When polar o-Hf0.5Zr0.5O2 with 12.5% of the cations replaced by Tm and 3.12% of the O sites left vacant as compensation (zero stress, one Hf14Zr14Tm4O62 SQS supercell, coherent switching, oxygen moving across the cation planes, Pbcm pathway) is calculated with r²SCAN+rVV10 (remark: this method missed its lab check; real films switch at far lower fields), the intrinsic coercive field from the path's steepest slope (forward) is 22.7 MV/cm and the intrinsic coercive field from the path's steepest slope (backward) is 30.6 MV/cm.
We ran rev-vdW-DF2 on CH3CH(CH3)CH3(ads) → CH3CH(CH2)CH3(ads) + H(ads) on Al/Cu-terminated θ-CuAl2(101) and found that its C-H distance in the transition state (breaking bond) is 1.63 Å, its magnitude of the transition state's imaginary frequency (rigid slab) is 947 cm-1, its net Bader charge on the adsorbate in the transition state is -0.56 e and its zero-point correction to the forward barrier is -0.18 eV.
When an O(C)-Al(C) pair in cubic C [Fd-3m, #227] (charge -2, spin 1/2, about C1 symmetry, nucleus: C with 3 C at 1.48 to 1.49 Å, with the most spin) is calculated with r²SCAN on HSE06 geometries, the net spin on the atom (in its Voronoi cell) is 0.598 electrons.
We ran DFT-r2SCAN on a free-standing (0001) nanofilm (thickness 2.08 nm) of trigonal Pt2Al3 [P-3m1, #164] ([11-20] transport at 300 K, 20 atomic layers, two Al-terminated surfaces with an as-cut outer Al–Pt interlayer distance of 0.97 Å) (remark: not checked against measurements) and found that its ballistic conductance per width is 12.7 G₀/nm, its ballistic conductance per cross-sectional area is 0.473 ×10¹⁵ S/m², its ratio to the bulk's ballistic conductance per area is 0.977 and its ratio to the bulk's conductivity (at the same constant relaxation time) is 0.933.